1. 4H-SiC, interstitial rhodium ($\mathrm{Rh_{i}}$), 4H polytype, charge 0, spin 1/2, about C1 symmetry, nucleus: Si with 3 C at 1.84 to 1.99 Å and 1 Rh at 2.14 Å, 2.66 Å from the atom with the most spin: r2SCAN on HSE06 geometries (remark: the isotropic part lacks core polarization) ²⁹Si isotropic hyperfine coupling constant -31.7 MHz, anisotropic ²⁹Si hyperfine constant b (A∥ = a + 2b) -4.89 MHz
2. pristine Si(001)(2×1), reaction Al(CH3)3(g) → Al(CH3)2* + CH3* (dissociative adsorption; the two halves go to neighbouring atoms of two dimers in one row) at whichever two nearby dimer atoms give the lowest path (bare Si and bare Si), periodic cell with a 2.36 nm² cross section: HSE06-D3(BJ)//r2SCAN+rVV10 (remark: not checked against measurements) binding energy of the reactant to the surface (negative if bound) -1.03 eV, ΔE$_{rxn}$ relative to the separated reactants, best site found -2.76 eV
3. reaction CHNH$_{2}$* → CNH$_{2}$* + H* on Al-terminated D023-ZrAl$_{3}$(110): r2SCAN+rVV10//rev-vdW-DF2 (remark: not checked against measurements) surface reaction energy ΔE, each adsorbate in its own cell 0.23 eV
4. bare, unpassivated (1-102) surface of the α polymorph of Al$_{2}$O$_{3}$, N atom (bonded to 2 C, and to Al of the surface) of intact adsorbed pyridine, surface coverage 0.82 nm⁻²: r2SCAN+rVV10 smallest bonded N–C distance 1.33 Å, longest N-C bond distance 1.34 Å, bond length between adsorbate N and surface Al 2.00 Å, height z (z = 0 at the top heavy atom of the adsorbate-free surface) 1.6 Å
5. amorphous SiO$_{2}$ with a surface OH density of 4.1 nm⁻², reaction O-H* + SiMe(NMe2)3 → O-SiMe(NMe2)2* + HNMe2 (first ligand exchange), periodic cell with a 1.45 nm² cross section: HSE06-D3(BJ)//r2SCAN+rVV10 with a ωB97M-V cluster correction (remark: r2SCAN+rVV10 missed its lab check on barriers; one patch of a glass that a learned potential made) intrinsic activation energy (adsorbed state to transition state) 0.92 eV, E(TS) − E(separated reactants) -0.46 eV, E$_{a}$,rev (from adsorbed products) 1.54 eV, overall barrier E$_{b}$ (biggest climb from any state to a downstream state, up to and including desorption) 0.92 eV
6. amorphous InGaO_x (In/Ga = 1/1), O atom (bonded to 2 In and 1 Ga at 1.83 to 2.14 Å), undefected host, quenched structure no. 7: r2SCAN with semicore states (remark: such values missed their lab check; a learned potential made the glass) electric quadrupole coupling constant C_Q of the O-17 nucleus 4.26 MHz
7. the reaction RuH2(PF3)4* → RuH2(PF3)3* + PF3* on Al-terminated RuAl(100) precovered with 14.9 Al per nm², 1.61 nm² cell: optB88-vdW//rev-vdW-DF2 (remark: the same calculation in rev-vdW-DF2 missed its lab check on clean surfaces' barriers; the layer is metastable) E$_{a}$ from the adsorbed reactant 0.64 eV, transition-state energy referenced to the vapour-phase reactant -0.20 eV
8. amorphous 3:1:1 indium-gallium-zinc oxide, O atom (bonded to 3 In and 1 Ga at 1.90 to 2.38 Å), undefected host, quenched structure no. 6: r2SCAN with semicore states (remark: such values missed their lab check; a learned potential made the glass) electric quadrupole coupling constant C_Q of the O-17 nucleus 2.27 MHz
9. HCl-dosed hydroxylated monoclinic HfO$_{2}$(-111) slab with 2.3 terminal and 2.3 bridging OH nm⁻² and 0.8 HCl nm⁻², recoil ejection of Cl from the surface, outward normal impulse on an outermost chlorine atom bound to 1 surface hafnium atom, 1.31 nm² simulation cell at 0 K: r2SCAN (remark: not checked against measurements) neutral Cl removal energy at frozen geometry 5.50 eV
10. antipolar Pbca phase of Hf$_{0.25}$Zr$_{0.75}$O$_{2}$ with La substituted on 12.5% of the cation sites and 3.12% of the O sites vacant for charge compensation, relaxed lattice parameters and positions (zero stress), one Zr$_{21}$Hf$_{7}$La$_{4}$O$_{62}$ SQS, no configurational averaging: r2SCAN+rVV10 crystal volume per cation-sublattice site 34.84 Å3
11. the reaction CH2CHCH2* → CH2CHCH* + H* on Rh(100): rev-vdW-DF2 (remark: this method missed its lab check) E$_{a}$ from the adsorbed reactant 0.35 eV
12. cubic CaF$_{2}$, oxygen incorporated on the fluorine sublattice neighboring a fluorine-site vacancy (OF–VF), lowest-energy configuration for each charge state: r2SCAN (remark: the supercell may bias an open shell's anisotropy; not checked against measurements) minimum principal component of the elastic dipole tensor, charge state -1, Fermi level at the valence band maximum (positive for expansion) 2.8 eV, intermediate principal component of the defect elastic dipole in charge state -1, Fermi energy at the valence-band maximum, positive for a defect that expands the host 3.3 eV, maximum eigenvalue of the elastic dipole tensor P$_{ij}$ for q = -1 and E$_{F}$ = E$_{VBM}$ (positive = expansive) 3.7 eV
13. amorphous In-Ga-Zn oxide (In:Ga:Zn = 3:2:1), O atom (bonded to 2 In and 2 Ga; 2.69 Å from the defect) at an O vacancy (charge 0; the missing O was bonded to 2 In and 2 Ga; nearest metals Ga at 1.7 Å, Ga at 1.8 Å, In at 2.0 Å, In at 2.4 Å and In at 3.5 Å): LAK on r2SCAN geometries (remark: such values missed their lab check; a learned potential made the glass; includes a lasting rearrangement of the glass) electric quadrupole coupling constant C_Q of the O-17 nucleus -3.27 MHz
14. the aqueous cleavage of the Ti-N bond of Ti(OOH)(OH)2-NHTi(OH)3 (a cluster model of titanium nitride in peroxide) by HF2⁻, 3 further explicit waters, etchant at 1 mol/L, an alternative to the lowest path found, a path on which the metal first binds the new group: ωB97M-V/SMD//B3LYP-D4 (remark: this method missed its lab check; the metal has fewer neighbors than in many solids, so may react far more easily than its film; the metal may hold too few waters; ωB97M-V's barriers on metals are below measured ones; forms with a further bridge, which can be much lower, were left out) Gibbs free energy of activation ΔG‡ at 25 °C for the greatest climb from the reactants or any previously reached minimum 30.4 kJ/mol
15. a Si dangling bond (backed by two Si and one O) near the interface of HfO2 on Si(001), 0.4 Å into the Si from interface 1, the upper (001) face of Si against HfO2, total charge 0, reaction: Si-H → bare Si + H in a nearby bond: r2SCAN (remark: one path at one site in one model; the products have a lower arrangement; the same calculation in HSE06 missed its lab check) activation energy for the reverse reaction, E$_{a}$,r 0.13 eV, energy change of the reaction (products minus reactants) 2.60 eV
16. amorphous In-Ga-Zn oxide (In:Ga:Zn = 1:3:6), Ga atom (bonded to 4 O; 3.96 Å from the defect) at an O vacancy holding one H (charge -1; as H on metal; the missing O was bonded to 1 Ga and 3 Zn; nearest metals Zn at 1.9 Å, Zn at 2.0 Å, Ga at 2.1 Å, Zn at 2.7 Å and Ga at 2.8 Å): r2SCAN (remark: not checked against measurements; a learned potential made the glass; metals trap two of the electrons, and in HSE06 such forms are almost never as stable as charge +1; without the cell's charged background, about 0.2 eV higher per unit of positive charge; with the core hole its sign may differ) initial-state Ga 1s core-level shift (CLS) from the mean Ga binding energy in the defect-free film -0.02 eV, initial-state ΔBE(Ga 1s) vs. the same atom without the defect -0.03 eV
17. the aqueous cleavage of the B-O bond of B(OH)2-OSi(OH)3 (a cluster model of borosilicate glass) by water, 4 further explicit waters, in pure water, an alternative to the lowest path found, associative path: PBE0-D3(BJ)/SMD//B3LYP-D4 (remark: this method missed its lab check) Gibbs free energy of activation ΔG‡ at 25 °C for the greatest climb from the reactants or any previously reached minimum 53.0 kJ/mol
18. AlGa$_{3}$P$_{4}$ (space group P-43m, No. 215), hafnium incorporated on the aluminum sublattice (HfAl), ordered phase of the alloy: HSE06 (remark: a charge may not be stable; this method missed its lab check) lowest stable defect charge state -1 e
19. reaction of SiF$_{3}$-SiF$_{3}$ with H2O in water breaking the Si-Si bond (Si cluster model), associative mechanism, in pure water, 3 extra water molecules treated explicitly: ωB97M-V/C-PCM//B3LYP-D4 (remark: this method missed its lab check) free energy of the third intermediate, with the bond cleaved and a new group attached to the centre, with respect to the isolated reactants at 25 °C 27.6 kJ/mol, ΔG of the product complex vs. separated reactants (25 °C) -109.3 kJ/mol
20. hydroxylated monoclinic ZrO2(-111), with 4.5 bridging OH per nm², N atom (in C2H6NZr; bonded to 2 C and Zr) of the adsorbed product of the step O-H* + (O)2Zr(NMe2)2* → (O)3Zr(NMe2)* + HNMe2 (earlier: Zr(NMe2)4 binds at O-H and loses NMe2 as HNMe2, then the grafted group loses NMe2 as HNMe2 to another O-H), coverage 0.75 per nm²: r2SCAN on r2SCAN+rVV10 geometries (remark: the product may have lower forms) ground-state Bader charge of N -1.33 e, Bader charge on N in the core-hole state, including the charge of the hole -1.21 e, gain in QTAIM electron population of the adsorbate due to the core hole (exaggerates the charge transfer) 0.26
21. reaction HCl + Ga(OH)$_{2}$(OGaCl$_{2}$(H$_{2}$O))(H$_{2}$O) → GaCl$_{3}$(H$_{2}$O) + Ga(OH)$_{3}$(H$_{2}$O) in water, un-ionized molecules at 1 M in pure water, without explicit solvation: LC-ωPBE-D3(BJ)/SMD//B3LYP-D4 (remark: checked against only a few measurements) ΔG at 25 °C -14.3 kJ/mol
22. H-terminated Ge(111) (one H per surface Ge atom), etch step (*Ge)GeH2Cl → *GeCl + GeH2(g) (GeH2 leaving), periodic slab with a lateral area of 1.25 nm²: r2SCAN+rVV10 (remark: this method missed its lab check on desorption) ΔE for the reaction giving separated products 2.29 eV
23. amorphous In-Ga-Zn oxide (In:Ga:Zn = 2:1:3), O atom (bonded to 2 In and 2 Zn; 2.93 Å from the defect) at two interstitial H from a split H2 (charge 0; as one H on metal and a hydroxyl; the metals nearest to either H are Zn at 1.7 Å, Zn at 1.8 Å, Zn at 2.2 Å, In at 2.6 Å and In at 2.8 Å): HSE06 on r2SCAN geometries (remark: such values missed their lab check; a learned potential made the glass) electric quadrupole coupling constant C_Q of the O-17 nucleus 1.36 MHz
24. Ca-Ti co-doped wurtzite Al$_{0.67}$Sc$_{0.33}$N with 8.33% Ca and 8.33% Ti on the cation sites, zero stress, one Al$_{24}$Sc$_{16}$Ti$_{4}$Ca$_{4}$N$_{48}$ special quasirandom structure (SQS), single-domain: HSE06 (remark: the same calculation in r2SCAN+rVV10 missed its lab check; uncertain, as one strain is very soft) piezoelectric modulus d$_{31}$ -13.5 pm/V, piezoelectric modulus d$_{15}$ -1.9 pm/V
25. Si$_{2}$N$_{2}$O, primary knock-on nitrogen atom, sinoite lattice with c < b < a, 3-fold Si-coordinated site, cell size 200 atoms, temperature 0 K, [-0.82 0.89 1] knock-on, 38° off the vector to a bonded neighbour, O atom 2.5 Å ahead with a lateral offset of 1.0 Å, one simulation with 20.6 eV transferred to the struck atom: r2SCAN molecular dynamics instantaneous KE of the primary recoil (t = 294.42 fs) 0.02 eV
26. amorphous Ga$_{2}$O$_{3}$ (a-Ga$_{2}$O$_{3}$), O atom (bonded to 3 Ga; 3.20 Å from the defect) at an O vacancy holding two H (charge 0; as two H on metals; the missing O was bonded to 3 Ga; nearest metals Ga at 1.7 Å, Ga at 2.1 Å, Ga at 2.9 Å, Ga at 3.2 Å and Ga at 3.5 Å): LAK on r2SCAN geometries (remark: such values missed their lab check; a learned potential made the glass) electric quadrupole coupling constant C_Q of the O-17 nucleus 5.44 MHz
27. amorphous 1:2:1 indium-gallium-zinc oxide, Ga atom (with a share of the trapped electrons; neighbours O at 1.85, 1.87 and 1.87 Å; nearest metal Zn at 2.48 Å; 1.28 Å from the defect) at an O vacancy (charge 0; the missing O was bonded to 2 Ga and 2 Zn; nearest metals Ga at 1.3 Å, Zn at 1.8 Å, Zn at 2.0 Å, Ga at 2.4 Å and Ga at 3.2 Å): r2SCAN ΔSCF (remark: not checked against measurements; a learned potential made the glass; includes a lasting rearrangement of the glass) E$_{B}$(Ga 2p) − ⟨E$_{B}$(Ga 2p, defect-free film)⟩ -0.28 eV
28. amorphous 4:1:1 indium-gallium-zinc oxide, O atom (bonded to 4 In at 2.10 to 2.25 Å), undefected host, quenched structure no. 7: r2SCAN with semicore states (remark: such values missed their lab check; a learned potential made the glass) electric quadrupole coupling constant C_Q of the O-17 nucleus -2.23 MHz
29. V_Si close to the interface between pseudomorphic Ge and Si(001), 3.4 Å into the Si from interface 1, at a site bonded to 4 Si, Fermi level at the VBM of Ge, against Si: HSE06 (remark: one site in one model; a nearby site is lower; a lower state of another sort isn't counted; the defect moves or rebonds away from this site; not checked against measurements) E$_{form}$(q = -1) 3.83 eV
30. tetragonal P42/nmc HfO$_{2}$ with Ba and W substituting 3.12% and 3.12% of the cations, respectively, relaxed lattice parameters and positions (zero stress), one Hf$_{30}$BaWO$_{64}$ SQS, no configurational averaging: PBEsol (remark: not checked against measurements; the tetragonal cell is distorted, and is tetragonal only on average) ε$_{∞}$ (mean) 5.20
31. amorphous GaZnO_x (Ga/Zn = 1/2), hydroxyl's O at interstitial H (charge -1; with two electrons trapped on metals): r2SCAN (remark: such values missed their lab check; a learned potential made the glass; some sites may ionize in a larger cell; some sites aren't minima in HSE06; most sites include a lasting rearrangement of the glass; most sites are probably less stable than at charge +1) absolute value of C_Q(¹⁷O), averaged over the 10 sites with 1 Ga + 2 Zn coordination 4.92 MHz, mean abs(C_Q) of ¹⁷O over 6 sites coordinated by 2 Zn 6.41 MHz, mean abs(C_Q) of ¹⁷O over 8 sites coordinated by 3 Zn 5.54 MHz
32. wurtzite GaN, scandium incorporated on the gallium sublattice neighboring interstitial hydrogen ($\mathrm{Sc_{Ga}}$–$\mathrm{H_{i}}$), charge -1, atom: N with 3 Ga at 1.90 to 1.95 Å and 1 Sc at 2.08 Å, 2.1 Å from the defect: r2SCAN ΔSCF (remark: such values missed their lab check) change in nitrogen 1s binding energy from its perfect-crystal value -1.09 eV, initial-state component of the nitrogen 1s XPS chemical shift, referenced to the defect-free host -1.14 eV, final-state term of the N 1s CLS (referenced to the defect-free bulk) 0.05 eV